First-principles data

Formula & Space group & Case & Functional & Remark & Result \\
\hline
a-InZnO (In:Zn = 1:5) & - & O atom (bonded to 4 Zn; 3.23 Å from the defect) at an O vacancy (charge +2; the missing O was bonded to 2 In and 2 Zn; nearest metals In at 2.4 Å, In at 2.5 Å, Zn at 2.6 Å, Zn at 2.6 Å and Zn at 3.4 Å) & LAK on r2SCAN geometries & such values missed their lab check; a learned potential made the glass & C_Q(¹⁷O) 2.31 MHz \\
wurtzite GaN & P63mc & Cd on Ga's site next to Zn on Ga's site, charge -1, spin 1/2, about C1 symmetry, nucleus: Ga with 4 N at 1.91 to 1.95 Å, 1.91 Å from the atom with the most spin & DD-PBE0 on HSE06 geometries & - & ⁶⁹Ga quadrupole coupling constant -7.48 MHz; integrated spin magnetization in the atom's Voronoi volume -0.004 electrons \\
Si$_3$N$_4$ on (001)-oriented Si & - & N atom (bonded to 3 Si at 1.75 to 1.77 Å; 2.2 Å from the defect's centre; 4.4 Å into the amorphous Si3N4 from the interface) at interstitial H (charge -1; 4.6 Å into the amorphous Si3N4 from the interface) in a stack & HSE06 ΔSCF & atoms' shifts narrowly missed their lab check; one small model of the interface & E$_B$ − ⟨E$_B$⟩ for N 1s (average taken inside the amorphous Si$_3$N$_4$ without the defect) -0.27 eV \\
the aqueous cleavage of the Si-Si bond of SiH2-Si on an edge of a ten-atom cage cut from silicon and capped with H, as on a (100) face (a cluster model of silicon) by water (helped by H3PO4) & - & 3 further explicit waters, etchant at 1 mol/L, direct path with no adduct & PBE0-D3(BJ)/SMD//B3LYP-D4 & this method missed its lab check & Gibbs energy of activation at 25 °C taken as the largest increase from the reactants or any preceding minimum 125.0 kJ/mol; log10 of the Eyring rate constant per bond (s⁻¹) at 25 °C and 1 M etchant -9.1 \\